According to HSE, the orthorhombic Ag₂SnSTe₂(100) surface (space group Cmc2₁, #36) (13.2 Å thick film) has a valence band maximum below the vacuum level of 5.42 eV.